When La₈CoIrPd₂ [P2/m, #10] is calculated with DFT (r2SCAN), the DOS at E_F is 0.78 per eV per atom.